Simulation summary

CrF5 (space group Pnma) / r2SCAN+U+rVV10 shifted to the HSE06 gap / long-wavelength refractive index: 1.73 / electronic dielectric constant: 2.99 / 589 nm refractive index: 1.78 / long-wavelength Δn: 0.158 / optical birefringence at 589 nm: 0.176 / νd: 22